DFT results

PbGa2Te4 (Cccm) by r2SCAN => electron effective mass 0.28 m_0
TaS2 (tantalum disulphide) (R-3m, rhombohedral) by vdW-DF-cx => density of states within about 0.2 eV of the Fermi energy 0.503 states/eV per atom, Fermi-surface average of v_F 5.194 10⁵ m/s
Hf1 Ni1 Si2 (P4/nmm, tetragonal) by HSE06 => calculated bandgap 0.0 eV
Ge3Si6C (R3m) by r2SCAN+SOC => volume per atom 19 Å³/atom